Calculated properties

Compound	System	Theory	Remark	Result
bare (110) face of tungsten	reaction Hf(NEtMe)4 → C12H31HfN4* + H* (by C-H scission; Hf(NEtMe)4 = tetrakis(ethylmethylamido)hafnium), 1.13 nm² slab cell, gas phase at 10 Pa	transition-state theory on r2SCAN+rVV10	this method missed its lab check on sticking probabilities; crowded by its periodic images	log10 of the net rate per site in s⁻¹ at 150 °C, ignoring competing reactions 4.1; log10 of the net rate per site in s⁻¹ at 250 °C, ignoring competing reactions 4.1; log10 of the net rate per site in s⁻¹ at 350 °C, ignoring competing reactions 4.0; log10 of the net rate per site in s⁻¹ at 450 °C, ignoring competing reactions 4.0
bare (0001) face of ruthenium	reaction CH3O3S* → CH3* + O3S* at a full inhibitor layer of methanesulfonic acid (bound by MeSO3H → CH3SO3* + ½ H2; 5.7 per nm²), simulation cell cross-section 1.57 nm²	transition-state theory on rev-vdW-DF2//r2SCAN+rVV10	r2SCAN+rVV10 missed its lab check on layers' densities and losses; a product that is written as adsorbed lies loose; faster ways of decomposing weren't searched; the product can fall back, so it assumes a further step that takes 1 s; the products may lie far above their lowest places	log10 of the net rate per site in s⁻¹ at 150 °C, ignoring competing reactions -12.5; log10 of the net rate per site in s⁻¹ at 250 °C, ignoring competing reactions -10.1; log10 of the net rate per site in s⁻¹ at 350 °C, ignoring competing reactions -8.5; log10 of the net rate per site in s⁻¹ at 450 °C, ignoring competing reactions -7.3
bare (111) face of copper	reaction HfCp(NMe2)3 → C11H22HfN3* + H* (by C-H scission; HfCp(NMe2)3 = (cyclopentadienyl)tris(dimethylamido)hafnium) at a full inhibitor layer of 1,2,4-triazole (bound by triazole → C2H2N3* + ½ H2; 5.4 per nm²), 1.48 nm² slab cell, gas phase at 10 Pa	transition-state theory on r2SCAN+rVV10	not checked against measurements; an unconfirmed saddle; assumes that the H is carried off; the inhibitors move aside, over an unknown barrier; with estimated vibrations	log10 of the net rate per site in s⁻¹ at 150 °C, ignoring competing reactions -2.4; log10 of the net rate per site in s⁻¹ at 250 °C, ignoring competing reactions -1.7; log10 of the net rate per site in s⁻¹ at 350 °C, ignoring competing reactions -1.8
a-Si3N4 with an areal density of 4.3 per nm² for NH2 and 4.3 per nm² for NH	reaction [CHO2]* + Ru(EtCp)2 → EtCp* + [CHO2]Ru(EtCp) (Ru(EtCp)2 = bis(ethylcyclopentadienyl)ruthenium) at a full inhibitor layer of HCOOH (bound by HCOOH + NH2* → CHO2* + NH3; 4.3 per nm²), less one molecule per cell,, 1.16 nm² slab cell, gas phase at 10 Pa	transition-state theory on r2SCAN+rVV10	not checked against measurements; a higher saddle may lie on the way; crowded by its periodic images; from a constrained structure, not a true saddle; its edge-sharing tetrahedra may be unusually reactive; one patch of a glass that a learned potential made; the slab has a lower form; with estimated vibrations	log10 of the net rate per site in s⁻¹ at 150 °C, ignoring competing reactions -39.9; log10 of the net rate per site in s⁻¹ at 250 °C, ignoring competing reactions -32.6; log10 of the net rate per site in s⁻¹ at 350 °C, ignoring competing reactions -27.6
H-capped silicon (100)-(2×1) surface, one H on each atom of the dimers	reaction Si-H* + AsH3 → Si-AsH2* + H2, 1.18 nm² slab cell, gas phase at 10 Pa	transition-state theory on rev-vdW-DF2//r2SCAN+rVV10	this method missed its lab check on sticking probabilities; with estimated vibrations	log10 of the net rate per site in s⁻¹ at 150 °C, ignoring competing reactions -18.5; log10 of the net rate per site in s⁻¹ at 250 °C, ignoring competing reactions -14.6; log10 of the net rate per site in s⁻¹ at 350 °C, ignoring competing reactions -12.0; log10 of the net rate per site in s⁻¹ at 450 °C, ignoring competing reactions -10.1
dried amorphous SiO2, with strained, exposed Si and 1.4 free OH per nm²	reaction [C4H9S]* + HfCl4 → Cl* + [C4H9S]HfCl3 at a full inhibitor layer of butanethiol (bound by BuSH → C4H9S* + H*; 0.7 per nm²), 1.45 nm² cell, gas at 10 Pa	transition-state theory on rev-vdW-DF2//r2SCAN+rVV10	not checked against measurements; one patch of a glass that a learned potential made; the slab has a lower form; with estimated vibrations	log10 of the net rate per site in s⁻¹ at 150 °C, ignoring competing reactions -8.3; log10 of the net rate per site in s⁻¹ at 250 °C, ignoring competing reactions -6.9; log10 of the net rate per site in s⁻¹ at 350 °C, ignoring competing reactions -5.9
amorphous Ta2O5 with 4.7 OH/nm²	reaction O-H* + Ru(EtCp)2 → O-Ru(EtCp)* + EtCpH (Ru(EtCp)2 = bis(ethylcyclopentadienyl)ruthenium) at a full inhibitor layer of bis(dimethylamino)dimethylsilane (bound by SiMe2(NMe2)2 + H* → SiC4H12N* + C2H7N; 3.1 per nm²), 1.27 nm² slab cell, gas phase at 10 Pa	transition-state theory on HSE06-D3(BJ)//r2SCAN+rVV10	not checked against measurements; from a constrained structure, not a true saddle; one patch of a glass that a learned potential made; the final products' energy is unknown; the slab has a lower form; with estimated vibrations	log10 of the net rate per site in s⁻¹ at 150 °C, ignoring competing reactions -74.7; log10 of the net rate per site in s⁻¹ at 250 °C, ignoring competing reactions -60.9; log10 of the net rate per site in s⁻¹ at 350 °C, ignoring competing reactions -51.5
bare TiN(100)	reaction MoOCl4 → MoOCl3* + Cl* at a full inhibitor layer of butanethiol (bound by BuSH → C4H9S* + ½ H2; 5.6 per nm²), 1.78 nm² cell, gas at 10 Pa	transition-state theory on optB88-vdW//r2SCAN+rVV10	not checked against measurements; from a constrained structure, not a true saddle; its electronic state is in doubt; other bonds change too; the adsorbed precursor is ionized, so this holds only at about one per cell; the inhibitors move aside, over an unknown barrier; the product can fall back, so it assumes a further step that takes 1 s; the reference layer relaxed to a lower form; with estimated vibrations	log10 of the net rate per site in s⁻¹ at 250 °C, ignoring competing reactions -16.9; log10 of the net rate per site in s⁻¹ at 400 °C, ignoring competing reactions -16.2; log10 of the net rate per site in s⁻¹ at 550 °C, ignoring competing reactions -15.9
bare (111) face of platinum	reaction [C4H9S]* + Ru(tmm)(CO)3 → [C4H9S]Ru(tmm)(CO)2* + CO (Ru(tmm)(CO)3 = tricarbonyl(trimethylenemethane)ruthenium) at a full inhibitor layer of butanethiol (bound by BuSH → C4H9S* + ½ H2; 5.4 per nm²), less one molecule per cell,, 1.67 nm² slab cell, gas phase at 10 Pa	transition-state theory on rev-vdW-DF2//r2SCAN+rVV10	not checked against measurements; from a constrained structure, not a true saddle; the true top may be higher; with estimated vibrations	log10 of the net rate per site in s⁻¹ at 150 °C, ignoring competing reactions -28.0; log10 of the net rate per site in s⁻¹ at 250 °C, ignoring competing reactions -23.1; log10 of the net rate per site in s⁻¹ at 350 °C, ignoring competing reactions -19.6
amorphous Al2O3 with 7.2 OH per nm²	reaction O-H* + AlMe2(OiPr) → O-AlMe(OiPr)* + CH4 (AlMe2(OiPr) = isopropoxodimethylaluminium) at a full inhibitor layer of aniline (bound by aniline + OH* → C6H6N* + H2O; 4.5 per nm²), 1.11 nm² cell, gas at 10 Pa	transition-state theory on optB88-vdW//r2SCAN+rVV10	not checked against measurements; one patch of a glass that a learned potential made; the slab has a lower form; with estimated vibrations	log10 of the net rate per site in s⁻¹ at 150 °C, ignoring competing reactions -13.7; log10 of the net rate per site in s⁻¹ at 250 °C, ignoring competing reactions -12.1; log10 of the net rate per site in s⁻¹ at 350 °C, ignoring competing reactions -11.0
amorphous TiO2 with 4.1 OH per nm²	reaction O-H* + Hf(NMe2)4 → O-Hf(NMe2)3* + HNMe2 (Hf(NMe2)4 = tetrakis(dimethylamido)hafnium) at a full inhibitor layer of aniline (bound by aniline + OH* → C6H6N* + H2O; 2.7 per nm²), less one molecule per cell,, 1.46 nm² cell, gas at 10 Pa	transition-state theory on r2SCAN+rVV10	not checked against measurements; from a constrained structure, not a true saddle; one patch of a glass that a learned potential made; the separated products may be too high; with estimated vibrations	log10 of the net rate per site in s⁻¹ at 150 °C, ignoring competing reactions 3.0; log10 of the net rate per site in s⁻¹ at 250 °C, ignoring competing reactions 4.0; log10 of the net rate per site in s⁻¹ at 350 °C, ignoring competing reactions 4.0
Si0.5Ge0.5(100)-(2×1), with one H on each dimer atom	reaction BuSH → SBu* + H* (by S-H scission, opening one of the surface's Si-Ge bonds; BuSH = butanethiol), 1.22 nm² cell, gas at 10 Pa	transition-state theory on ωB97M-V//r2SCAN+rVV10	r2SCAN+rVV10 missed its lab check on sticking probabilities; a higher saddle may lie on the way; one random arrangement of the alloy; the product can fall back, so it assumes a further step that takes 1 s; the saddle covers only part of the step	log10 of the net rate per site in s⁻¹ at 150 °C, ignoring competing reactions -11.4; log10 of the net rate per site in s⁻¹ at 250 °C, ignoring competing reactions -9.4; log10 of the net rate per site in s⁻¹ at 350 °C, ignoring competing reactions -8.1; log10 of the net rate per site in s⁻¹ at 450 °C, ignoring competing reactions -8.3
bare (110) face of molybdenum	reaction MoCl5 → MoCl5* (between the inhibitors) at a full inhibitor layer of butanal (bound by butanal → C4H7O* + ½ H2; 5.9 per nm²), 1.54 nm² slab cell, gas phase at 10 Pa	transition-state theory on rev-vdW-DF2//r2SCAN+rVV10	not checked against measurements; each molecule is taken to wait as the bound ion; from a constrained structure, not a true saddle; the adsorbed precursor is ionized, so this holds only at about one per cell; the inhibitors move aside, over an unknown barrier; the product can fall back, so it assumes a further step that takes 1 s; the top may be a constrained point on the way into the layer; with estimated vibrations	log10 of the net rate per site in s⁻¹ at 250 °C, ignoring competing reactions -2.4; log10 of the net rate per site in s⁻¹ at 400 °C, ignoring competing reactions -5.0; log10 of the net rate per site in s⁻¹ at 550 °C, ignoring competing reactions -6.6
amorphous HfO2 with 6.7 OH/nm²	reaction O-[C3H9Si]* + Hf(NMe2)4 → O-Hf(NMe2)3* + [C3H9Si]NMe2 (Hf(NMe2)4 = tetrakis(dimethylamido)hafnium) at a full inhibitor layer of methoxytrimethylsilane (bound by SiMe3(OMe) + H* → SiC3H9* + CH4O; 2.5 per nm²), less one molecule per cell,, 1.19 nm² slab cell, gas phase at 10 Pa	transition-state theory on r2SCAN+rVV10	not checked against measurements; one patch of a glass that a learned potential made; with estimated vibrations	log10 of the net rate per site in s⁻¹ at 150 °C, ignoring competing reactions -13.8; log10 of the net rate per site in s⁻¹ at 250 °C, ignoring competing reactions -12.6; log10 of the net rate per site in s⁻¹ at 350 °C, ignoring competing reactions -11.8